Computed values

rev-vdW-DF2 on r2SCAN+rVV10 geometries gives one He atom in amorphous TiSi2O6 (at one cell's bottleneck, in a ring of 3 Ti, 4 Si and 7 O atoms, centred 2.07 Å from the nearest atom of the undisturbed glass, closest contact He to O 2.25 Å) (remark: not checked against measurements; a learned potential made the glass) a bottleneck energy of the easiest permeation path through the glass, relative to the permeant in vacuum of 0.28 eV and an E$_{TS}$ − E$_{min}$ for diffusion (TS: highest point of the easiest path through the glass, min: lowest-energy site) of 0.33 eV.